Computed values

Q: What does SevenNet-0+D3(BJ) (machine-learned potential) give for Zn<sub>6</sub>Sb<sub>3</sub>AsO<sub>12</sub> (Pc, monoclinic)?
A: The transverse speed of sound in a polycrystal is 1.736 km/s and the elastic Debye temperature is 229.4 K.

Q: What does DFT (PBEsol) give for neutral V<sub>Ba</sub> (6-fold site) in Ba<sub>2</sub>Mg<sub>2</sub>Sb<sub>2</sub>O (P6<sub>3</sub>/mmc, hexagonal) (42-atom simulation cell, with respect to the elemental phases)?
A: The defect formation energy is 4.93 eV.

Task: estimate the HSE06 hybrid DFT result for a (100) film of SrAuBi2 (about 7 Å thick (on the ordered crystal's own axes), with Ba for the outermost Sr) (remark: doubtful).
Answer: density of states within about 0.2 eV of the Fermi level 0.529 states/eV per atom

Task: estimate the MACE-MPA-0 (machine-learned potential) result for neutral Ru<sub>Cr</sub> in Nb<sub>2</sub>CrRuN<sub>2</sub> (P4mm, tetragonal) (24-atom simulation cell, with respect to the elemental phases).
Answer: defect formation energy 0.56 eV

Q: What does HSEsol give for HfZrTiPd<sub>2</sub>Ni<sub>2</sub>As<sub>4</sub> (Pm, monoclinic)?
A: The calculated band gap is 0.00 eV.

Task: estimate the PET-MAD-S 1.6 (machine-learned potential) result for a neutral Cu vacancy in Sr2NiCuAs2 (P-6m2) (24-atom cell, from the pure elements).
Answer: defect formation energy 0.61 eV

Q: What does BEEF-vdW give for neutral Sc<sub>Pd</sub> (14-fold site) in Sc<sub>5</sub>RhPd<sub>4</sub> (P4/mmm, tetragonal) (40-atom simulation cell, with respect to the elemental phases) (remark: doubtful: it includes the strain energy of another functional's geometry)?
A: The defect formation energy is 2.68 eV.

Q: What does HSE06 hybrid DFT give for N<sub>S</sub> in LaCu<sub>3</sub>S<sub>3</sub> (R-3, rhombohedral) (site fraction 1/12)?
A: The substitution energy is 3.66 eV.

Q: What does HISS give for the (1 1 0) surface plane of ordered Cd<sub>0.5</sub>Hg<sub>0.5</sub>Se<sub>0.5</sub>Te<sub>0.5</sub> (Pmc2<sub>1</sub>, orthorhombic) (7.7 Å thick film)?
A: The electron affinity is 4.02 eV.

Task: estimate the HSE06 hybrid DFT result for W substituting for Sc in ScFe4Ga (F-43m) (1 in 4) (remark: doubtful: it includes the strain energy of another functional's geometry).
Answer: substitution energy 2.32 eV

Q: What does DFT (PBEsol) give for the (1 0 0) surface plane of YbAu<sub>2</sub>Si<sub>2</sub> (I4/mmm, tetragonal) (8.5 Å thick film)?
A: The surface energy is 1.18 J/m2.

Q: What does DFT (PBEsol) give for Ir<sub>Co</sub> (site 1 of 3) in Co<sub>6</sub>Pd (R-3m, rhombohedral) (4.17% Ir doping)?
A: The density of states within about 0.4 eV of the Fermi level is 1.112 states/eV per atom, the spin polarisation near the Fermi level is -56.33 %, the net spin moment of the cell is 40.12 μB and the largest spin moment on one atom is 1.877 μB.

Task: estimate the HSE06 hybrid DFT result for Zr<sub>2</sub>AgS<sub>4</sub> (Fd-3m, cubic).
Answer: density of states within about 0.4 eV of the Fermi level 0.352 states/eV per atom

Task: estimate the r²SCAN+D3(BJ)-ATM result for neutral V<sub>Bi</sub> (site 2 of 2) in ZrPd<sub>12</sub>Bi<sub>3</sub> (P4/mmm, tetragonal) (calculated in a cell of 32 atoms).
Answer: density of states within about 0.4 eV of the Fermi level 0.460 states/eV per atom

Q: What does r²SCAN+D3(BJ)-ATM give for Bi substituting for Se (site 1 of 2) in BeCdSe2 (Pna21) (1 in 16)?
A: The net spin moment of the cell is 1 μB and the largest spin moment on one atom is 0.198 μB.

Q: What does r²SCAN+rVV10 give for the (1 0 1) surface plane of TiPtAu (P4/nmm, tetragonal) (9.3 Å thick film)?
A: The surface energy is 2.55 J/m2.